First-principles data

As2 Mo1 O8 Tl1 in P-1 / r2SCAN+U / electron density of states mass 2.3 m_e / effective density of conduction states at 300 K 8.6e+19 per cm³ / distance to the next conduction band of its spin 0.51 eV / distance to the conduction bottom of the other spin 0.55 eV / hole mass 4.6 m_e / hole density of states mass 6.5 m_e
Mg1 O8 P2 Sr1 V1 in P-1 / r2SCAN+U / electron density of states mass 0.50 m_e / effective density of conduction states at 300 K 8.9e+18 per cm³ / distance to the next conduction band of its spin 0.74 eV / hole density of states mass 31 m_e / effective density of valence states at 300 K 4.4e+21 per cm³ / distance to the next valence band of its spin 0.00 eV
Tutton salt K2Mg(SO4)2·6H2O / r2SCAN meta-GGA / electron density of states mass 0.54 m_e / effective density of conduction states at 300 K 9.8e+18 per cm³ / distance to the next conduction band 0.86 eV / hole density of states mass 42 m_e / effective density of valence states at 300 K 6.9e+21 per cm³ / distance to the next valence band 0.00 eV
Br2 Cd1 Cs2 F2 in I4/mmm / r2SCAN+rVV10 / electron density of states mass 0.47 m_e / effective density of conduction states at 300 K 8.1e+18 per cm³ / distance to the next conduction band 2.68 eV / hole mass 2.0 m_e / hole density of states mass 8.4 m_e / effective density of valence states at 300 K 6.2e+20 per cm³
AgPdSbO4 in Imma / r2SCAN meta-GGA / electron density of states mass 0.39 m_e / effective density of conduction states at 300 K 6.2e+18 per cm³ / distance to the next conduction band 0.86 eV / hole mass 1.7 m_e / hole density of states mass 2.7 m_e / effective density of valence states at 300 K 1.1e+20 per cm³
Be1 Cd2 O3 in Cmc2_1 / r2SCAN meta-GGA / electron density of states mass 0.26 m_e / effective density of conduction states at 300 K 3.4e+18 per cm³ / distance to the next conduction band 3.86 eV / hole mass 1.6 m_e / hole density of states mass 3.8 m_e / effective density of valence states at 300 K 1.8e+20 per cm³
TaH6C2O2Br3 in P-1 / r2SCAN+rVV10 / electron density of states mass 17 m_e / effective density of conduction states at 300 K 1.7e+21 per cm³ / distance to the next conduction band 0.00 eV / hole mass 9.1 m_e / hole density of states mass 8.2 m_e / effective density of valence states at 300 K 5.9e+20 per cm³
Bi1 La3 S6 in R-3 / r2SCAN+rVV10 / electron density of states mass 2.3 m_e / effective density of conduction states at 300 K 8.7e+19 per cm³ / distance to the next conduction band 0.00 eV / hole mass 1.5 m_e / hole density of states mass 2.9 m_e / effective density of valence states at 300 K 1.2e+20 per cm³
Cu1 Fr5 O2 Te1 in P4/mmm / r2SCAN+rVV10 / electron density of states mass 0.43 m_e / effective density of conduction states at 300 K 7.1e+18 per cm³ / distance to the next conduction band 1.21 eV / hole mass 2.5 m_e / hole density of states mass 10 m_e / effective density of valence states at 300 K 8e+20 per cm³
Ag3 Ge5 P6 in I-43m / r2SCAN meta-GGA / electron density of states mass 0.72 m_e / effective density of conduction states at 300 K 1.5e+19 per cm³ / distance to the next conduction band 0.32 eV / hole mass 0.73 m_e / hole density of states mass 5.8 m_e / effective density of valence states at 300 K 3.5e+20 per cm³
Ca1 Hf4 N6 in Cmcm / r2SCAN meta-GGA / electron density of states mass 0.75 m_e / effective density of conduction states at 300 K 1.6e+19 per cm³ / distance to the next conduction band 0.00 eV / hole mass 1.4 m_e / hole density of states mass 2.8 m_e / effective density of valence states at 300 K 1.2e+20 per cm³
NaV5Se8 in Cm / r2SCAN meta-GGA / electron density of states mass 1.7 m_e / effective density of conduction states at 300 K 5.7e+19 per cm³ / distance to the next conduction band of its spin 0.11 eV / distance to the conduction bottom of the other spin 0.47 eV / hole mass 5.5 m_e / hole density of states mass 4.0 m_e
Hf1 O5 Y2 in Pnma / r2SCAN meta-GGA / electron density of states mass 0.56 m_e / effective density of conduction states at 300 K 1e+19 per cm³ / distance to the next conduction band 0.42 eV / hole mass 3.7 m_e / hole density of states mass 8.6 m_e / effective density of valence states at 300 K 6.4e+20 per cm³
C20H12CuN2O4 in C2/c / r2SCAN+rVV10 / electron density of states mass 15 m_e / effective density of conduction states at 300 K 1.4e+21 per cm³ / distance to the next conduction band of its spin 0.00 eV / distance to the conduction bottom of the other spin 0.13 eV / hole density of states mass 13 m_e / effective density of valence states at 300 K 1.2e+21 per cm³
Tb(IO3)3 in P21/c / r2SCAN meta-GGA / electron density of states mass 2.5 m_e / effective density of conduction states at 300 K 1e+20 per cm³ / distance to the next conduction band 0.00 eV / hole mass 5.4 m_e / hole density of states mass 4.4 m_e / effective density of valence states at 300 K 2.3e+20 per cm³
Co1 Cr1 Ga1 O4 in P4_122 / r2SCAN+U / electron density of states mass 2.5 m_e / effective density of conduction states at 300 K 9.8e+19 per cm³ / distance to the next conduction band of its spin 0.00 eV / hole mass 6.6 m_e / hole density of states mass 9.3 m_e / effective density of valence states at 300 K 7.2e+20 per cm³
scheelite-type LiYMo2O8 in I-4 / r2SCAN meta-GGA / electron density of states mass 4.0 m_e / effective density of conduction states at 300 K 2e+20 per cm³ / distance to the next conduction band 0.28 eV / hole mass 3.2 m_e / hole density of states mass 6.8 m_e / effective density of valence states at 300 K 4.4e+20 per cm³
Ba1 Fe1 H1 O5 P1 in P2_12_12_1 / r2SCAN+U / electron density of states mass 12 m_e / effective density of conduction states at 300 K 1.1e+21 per cm³ / distance to the next conduction band of its spin 0.00 eV / hole mass 21 m_e / hole density of states mass 18 m_e / effective density of valence states at 300 K 1.9e+21 per cm³
F5 O7 V4 in P1 / r2SCAN+U / electron density of states mass 8.0 m_e / effective density of conduction states at 300 K 5.7e+20 per cm³ / distance to the next conduction band of its spin 0.01 eV / hole mass 9.1 m_e / hole density of states mass 15 m_e / effective density of valence states at 300 K 1.5e+21 per cm³
Br8 Co2 Cs1 Pu1 in R-3 / r2SCAN+U+rVV10 / electron density of states mass 20 m_e / effective density of conduction states at 300 K 2.3e+21 per cm³ / distance to the next conduction band of its spin 0.00 eV / hole density of states mass 19 m_e / effective density of valence states at 300 K 2.1e+21 per cm³ / distance to the next valence band of its spin 0.20 eV
K2TiSi3O9·H2O in P2_12_12_1 / r2SCAN meta-GGA / electron density of states mass 15 m_e / effective density of conduction states at 300 K 1.5e+21 per cm³ / distance to the next conduction band 0.00 eV / hole mass 16 m_e / hole density of states mass 12 m_e / effective density of valence states at 300 K 1.1e+21 per cm³
As2 Mn1 Ra2 in Ibam / r2SCAN+rVV10 / electron density of states mass 0.52 m_e / effective density of conduction states at 300 K 9.5e+18 per cm³ / distance to the next conduction band of its spin 0.16 eV / hole mass 1.0 m_e / hole density of states mass 1.6 m_e / effective density of valence states at 300 K 5.2e+19 per cm³
Cl3 La4 N1 S3 in P6_3mc / r2SCAN meta-GGA / electron density of states mass 7.6 m_e / effective density of conduction states at 300 K 5.3e+20 per cm³ / distance to the next conduction band 0.00 eV / hole mass 1.2 m_e / hole density of states mass 2.4 m_e / effective density of valence states at 300 K 9.5e+19 per cm³
Ir1 P3 Si3 in P1 / r2SCAN meta-GGA / electron density of states mass 0.90 m_e / effective density of conduction states at 300 K 2.2e+19 per cm³ / distance to the next conduction band 0.18 eV / hole mass 0.32 m_e / hole density of states mass 0.92 m_e / effective density of valence states at 300 K 2.2e+19 per cm³